At6 Gd1 Li3 [C2] / r²SCAN+rVV10 / n-type DOS effective mass: 30 m0 / CB effective density of states at room temperature: 4.1e+21 cm⁻³ / energy distance to the next-lowest conduction band with the same spin orientation: 0.03 eV / energy separation to the opposite-spin conduction band minimum: 0.67 eV / hole effective mass mp*: 1.1 m0 / DOS effective mass m*_DOS (holes): 1.6 m0
Cs3AuPo [P63/m] / r²SCAN+rVV10 / reflection dip wavelength λ_dip: 670 nm / reflectivity at the dip: 11 %
Ca2 In1 O6 Ta1 [C2/m] / r²SCAN / ΔHf: -2.95 eV/atom
F5 Hg1 Mg1 Na1 [C2/c] / r²SCAN / average QTAIM charge of Na: 0.91 e / average QTAIM charge of Mg: 1.79 e / average QTAIM charge of Hg: 1.28 e / average QTAIM charge of F: -0.80 e
B1 Cu1 Pt3 [R-3m] / r²SCAN / C_abs/V of a small sphere in water (400–700 nm): 19 μm²/μm³ / C_abs/V of a small sphere in water (700–1350 nm): 4.5 μm²/μm³
Sn1 Sr2 Zn3 [Fmmm] / r²SCAN / bare conduction-electron plasma energy Ep: 2.93 eV / smallest principal Drude plasma energy ħω_p: 2.17 eV / lowest volume plasmon energy Ep: 10.99 eV / −Re(ε)/Im(ε) at a wavelength of 633 nm: 0.80 / opaque-surface solar absorptance α_sol: 40 % / T_lum (film thickness 10 nm): 46 %
TaW8 [I4/mmm] / r²SCAN / mean atoms-in-molecules (AIM) basin volume for Ta: 14.0 Å^3 / mean atoms-in-molecules (AIM) basin volume for W: 16.4 Å^3
B10 Pt1 Y2 [Pbam] / r²SCAN (remark: metallic, and in good metals electrons carry most of the heat) / B/G ratio: 1.70 / P-wave velocity VP: 7.67 km s⁻¹ / transverse sound velocity: 4.40 km s⁻¹ / Debye-averaged speed of sound: 4.89 km s⁻¹ / T_Debye: 669 K / minimum lattice thermal conductivity κ_min: 1.9 W m-1 K-1
Ba4 I3 Rh1 [P2/c] / r²SCAN+rVV10 / average QTAIM charge of Ba: 1.17 e / average QTAIM charge of Rh: -2.08 e / average QTAIM charge of I: -0.87 e
Sc4 Zn1 [I4/mmm] / r²SCAN / bulk elastic modulus: 63 GPa
Bi2 Ge3 Te6 [R-3m] / r²SCAN+rVV10 / ab-plane effective electron mass: 0.20 m0 / electron mass parallel to the c-axis: 0.98 m0
Ga2 Nb3 Ta1 [Cmmm] / r²SCAN / imaginary dielectric function ε2 (interband only) at 0.5 eV: 81 / imaginary dielectric function ε2 (interband only) at 0.75 eV: 59 / imaginary dielectric function ε2 (interband only) at 1 eV: 38 / imaginary dielectric function ε2 (interband only) at 1.25 eV: 31 / imaginary dielectric function ε2 (interband only) at 1.5 eV: 31 / imaginary dielectric function ε2 (interband only) at 2 eV: 28
Ca7 H12 I2 [P-6] / r²SCAN shifted to the HSE06 gap / n∞: 2.07 / high-frequency dielectric constant ε∞: 4.27 / n(589 nm): 2.15 / optical anisotropy Δn in the long-wavelength limit: 0.024 / birefringence Δn at 589 nm: 0.035 / Vd: 19
In1 Na1 S4 Sn1 [I-4] / r²SCAN+rVV10 shifted to the HSE06 gap / ordinary-ray index of refraction at a wavelength of 589 nm: 2.39 / RI at 589 nm (along c): 2.26
Cs1 Fe1 P2 S7 [C2] / r²SCAN / antiferromagnetic transition temperature: 42 K / magnetic transition temperature from mean-field theory (MFT): 99 K / Weiss temperature: -115 K / energy span of the magnon dispersion: 11 meV / maximum spin-wave velocity: 7.8 km s⁻¹
Au1 Bi1 Cl6 [P-1] / r²SCAN+rVV10 / minimum gold–chlorine bond distance d_min: 2.29 Å / minimum bismuth–chlorine bond distance d_min: 2.61 Å